Calculated properties

Calculations on the reaction Ru(Me-amd)2(CO)2* → Ru(Me-amd)2(CO)* + CO* on Ru(10-15) precovered with 5.9 CO per nm² (1.69 nm² cell, Me-amd: N,N'-dimethylacetamidinate) with rev-vdW-DF2 (remark: this method missed its lab check on clean surfaces' barriers; the saddle has no imaginary mode on a rigid slab; any barrier to entering the layer is left out) yield an E_TS − E(gas-phase reactant) of -4.68 eV.

With rev-vdW-DF2, we obtain for CH2CHC on Al/Cu-terminated θ-CuAl2(101) (remark: this method missed its lab check) a formation energy relative to CH4(g) and H2(g) of 3.72 eV.

Calculations on the first transition state (TS1) for OH⁻ attack on In(OH)2(H2O)-PH2 (a cluster representing InP) leading to In–P bond rupture in water (6 further explicit waters, etchant at 1 mol/L, hydrolysis; at this point: In-P breaks) with B3LYP-D4/C-PCM yield an indium–phosphorus separation along the bond to the leaving group of 3.410 angstrom and an imaginary-mode frequency ν_i (magnitude) of 71 1/cm.

Calculations on iodine hopping between interstitial positions in ruthenium aluminide (RuAl) (Pm-3m) (resting state: I_Al + kicked-out Al) with r²SCAN+rVV10 on rescaled r²SCAN geometries (remark: not checked against measurements; the lowest interstitial has a host atom off its site, which may take a high barrier to reach; the small cell strains the interstitial, raising its energy; the small cell strains the saddle, raising its energy; reaching this path from the most stable site may cost more) yield an E_m (3D diffusion, without ZPE) of 1.71 eV and an energy barrier to diffusion in 3D with zero-point vibrational energy from r2SCAN of 1.70 eV.

With G0W0@ωB97X-D3(BJ)//ωB97X-D3(BJ), we obtain for gaseous CHF2 (name: difluoromethyl radical) (remark: not checked against measurements) an ionisation energy of occupied level 13, counted from the highest, degenerate levels grouped of 40.2 eV.

Calculations on gaseous Mo(NtBu)2H2 (name: bis(tert-butylimido)dihydridomolybdenum) with binary-encounter-Bethe (BEB) theory on Hartree-Fock orbitals with an ωB97M-V threshold (remark: not checked against measurements) yield a σ_ion (total, electron impact, 10 eV) of 0.165 Å².

Calculations on dmap adsorbed on Al-terminated NiAl(100) (dmap: 1-dimethylamino-2-propoxide) with optB88-vdW//rev-vdW-DF2 (remark: the same calculation in rev-vdW-DF2 missed its lab check) yield a formation energy relative to CH4(g), H2O(g), NH3(g) and H2(g) of 1.63 eV.

Calculations on an O atom (bonded to 2 In and 2 Zn; 2.61 Å from the defect) at an O vacancy holding one H (charge -1; as H on metal; the missing O was bonded to 1 In and 3 Zn; nearest metals Zn at 1.3 Å, In at 2.0 Å, Zn at 2.1 Å, Zn at 2.3 Å and Zn at 3.1 Å) in In-Zn-O in the amorphous phase (In:Zn at. ratio 1:3) with LAK on r²SCAN geometries (remark: such values missed their lab check; a learned potential made the glass; it may ionize in a larger cell; metals trap two of the electrons, and in HSE06 such forms are almost never as stable as charge +1) yield a C_Q (e²qQ/h) of ¹⁷O of -2.33 MHz.

With rev-vdW-DF2, we obtain for a 3-layer stack of α-In2Se3 (fourfold side down) in AbBcA BaAcB AbBcA stacking (stacking notation starts at the bottom, capitals mark anions) (remark: not checked against measurements; rough, as the gap is nearly or fully closed; sensitive to the choice of valence shells) an E_b per interface of 17.51 meV/Å².

With PBE0-D3(BJ)/SMD//B3LYP-D4, we obtain for the wet-etch step in which HF and H3O⁺ in water jointly break the Si-N bond of the SiBN cluster model SiF3-NHBH2 (associative route in 1 M pre-associated etchant with 3 extra explicit solvent waters) (remark: this method missed its lab check; the change with temperature is unreliable; ωB97M-V's Si-N barriers are far below those from measured etch rates) a base-10 logarithm of the per-bond Eyring rate in s⁻¹ at 80 °C and a pre-associated etchant concentration of 1 mol L⁻¹ of 2.5.

Calculations on gaseous C(OH)2 (name: dihydroxocarbon) with G0W0@ωB97X-D3(BJ)//ωB97X-D3(BJ) (remark: not checked against measurements) yield an ionisation energy of occupied level 7, counted from the highest, degenerate levels grouped of 22.7 eV, an ionisation energy of occupied level 8, counted from the highest, degenerate levels grouped of 33.0 eV and an ionisation energy of occupied level 9, counted from the highest, degenerate levels grouped of 35.0 eV.

With PBEsol on rescaled r²SCAN geometries, we obtain for cleavage through a sheet of Pt on Ti sites in the (100) plane of titanium mononitride (TiN) (Fm-3m) (areal density of Pt 2.79 per nm² (1 every 4 planar primitive cells), neutral cell, cut across a 2.12 Å interlayer gap, mixed Ti/N termination on each face) (remark: not checked against measurements) a change in relaxed ideal work of fracture per Pt atom (energy at the new surface minus that in the bulk, negative if embrittling) of -2.08 eV, a relative change in relaxed work of separation with respect to the pure crystal of -31.7 % and an ideal work of separation to form two relaxed surfaces of 2.03 J/m².